DFT results

r2SCAN run on Rh3AlBi2 (space group P6_3/mcm), (11-22) facet finished: surface formation energy = 0.8 J/m²
r2SCAN run on CuSi2BAs4 (space group I-4), (100) facet finished: surface formation energy = 1.1 J/m²